First-principles data

amorphous SiO2 with 4.1 OH per nm², band of the symmetric Si-Cl stretch of Cl bonded to Si (mixed with the torsion of OH bonded to Si; skeletal bend at Si bonded to two Cl and two O; one mode per cell) at the reacting site after the step O-H* + O-SiCl3* → (O)2SiCl2* + HCl (earlier: SiCl4 binds at O-H and loses Cl as HCl), 1.5 nm² cell by r²SCAN+rVV10 (remark: not checked against measurements; one small patch, and a learned potential made the glass; the product may have lower forms; less sure, as it couples to atoms that were held) -> IR intensity per cell with the field normal to the surface 36 km/mol
ordered Sc0.125Al0.875N in Cm, #8, P_Al, an ordered alloy, on the 2a site with 4 N neighbours at a mean 1.91 Å by r²SCAN with HSE06 band edges (remark: a charge may not be stable; the host's gap may be too narrow) -> (0/-) acceptor level above the valence band 4.34 eV, (0/-) acceptor level below the conduction band 1.00 eV, (-/2-) double acceptor level above the valence band 4.54 eV, (-/2-) double acceptor level below the conduction band 0.81 eV
alpha-Al2O3 in R-3c, #167, C_O–H_i, charge -1, C1 symmetry, atom: the defect's C, with 1 H and 4 Al as neighbours by r²SCAN -> single-atom spring constant k_max along the stiffest direction with all other atoms clamped 46.2 eV/Å², on-site force constant along the intermediate principal axis (all other atoms fixed) 38.4 eV/Å², lowest eigenvalue of the single-atom Hessian (all other atoms frozen) 27.4 eV/Å²
SiMe2Cl2 adsorbed on bare Si(100), with buckled dimers (p(2×2)), coverage 0.85 per nm², intact by RPBE-D3//r²SCAN+rVV10 (remark: the same calculation in r2SCAN+rVV10 missed its lab check; at best metastable, as a reacted form is lower in r2SCAN+rVV10) -> ΔE_ads (negative means binding) -0.47 eV
the reaction CH4* → CH3* + H* on Ru(0001) precovered with 6.9 CH3 per nm², 1.02 nm² cell by optB88-vdW//rev-vdW-DF2 (remark: not checked against measurements) -> energy of reaction with all species adsorbed separately 0.32 eV
low-density amorphous structure of InGaZnO4 at 5.24 grams per cubic centimetre, Ga atom (bonded to 4 O; 3.90 Å from the defect) at an O vacancy (charge +2; the missing O was bonded to 2 In and 1 Zn; nearest metals In at 2.0 Å, In at 2.1 Å, Zn at 2.3 Å, Ga at 3.1 Å and Zn at 3.2 Å) by r²SCAN (remark: such values missed their lab check; a learned potential made the glass; includes a lasting rearrangement of the glass) -> C_Q(⁷¹Ga) 24.6 MHz, EFG asymmetry parameter η 0.52
interstitial H in amorphous In-Ga-Zn oxide (In:Ga:Zn = 1:1:2), mean over sites by HSE06 (remark: a learned potential made the glass; not checked against measurements; only 11 of 32 sites gave a value; in r2SCAN it would probably ionise first at some sites; a larger cell would probably lower r2SCAN's barrier at most sites) -> lowest saddle-point energy relative to the metal-bound H state for a single hop to a hydroxyl, q = -1 1.27 eV
bare (001) surface of monoclinic HfO2, surface Hf atom (bonded to 6 O, and to C of the adsorbate; 0.8 Å below the adsorbate-free surface's top heavy atom) beside reacted AlMe3 (split into C2H6Al (on Hf and O) and CH3 (on Hf)), coverage 0.95 per nm² by HSE06 ΔSCF on r²SCAN+rVV10 geometries (remark: its lab check passed, but had no case like this; the surface is metastable, as it has a lower form; other products may be lower; less sure for a transition metal in a compound) -> ΔBE(Hf 4f7/2) vs. the substrate peak 0.07 eV
bare Mo(110) surface, full inhibitor layer of hexanethiol (bound by HexSH → C6H13* + S* + ½ H2), 1.54 nm² cell, 2.6 molecules per nm² by r²SCAN+rVV10 (remark: the first product reacted further; this form may be reached only by further steps) -> mean d(C-Mo) of the bonds to the surface 2.43 Å, mean Q_Bader of a molecule's largest adsorbed fragment -0.54 e, Δμ per cell vs. the uninhibited surface (positive for positive end outward) 0.96 e Å